Simulation summary

compound, system, theory, remark, ionization energy [eV]
WS2, "sheet, two layers, parallel, S over a hollow", rev-vdW-DF2, doubtful, 5.5
GeC, "sheet, two layers, turned 180°, C over a hollow", DFT (LDA), -, 5.3
SnS2, isolated sheet, DFT-PBE, -, 6.8
Ge2SbBiSe5, isolated sheet, r2SCAN+rVV10, doubtful, 5.4
GaInS2, "isolated sheet, bilayer, parallel stacking, S above a hollow site", SCAN, doubtful, 5.9
GeSe, "isolated sheet, 180°-twisted bilayer with Ge in the hollow position", PBE+SOC, doubtful, 5.4
Sb2Se2Te, isolated sheet, r2SCAN+D3(BJ), -, 5.6
GaSe, "isolated sheet, two monolayers in the same orientation, selenium above selenium", DFT-HSE06, -, 6.1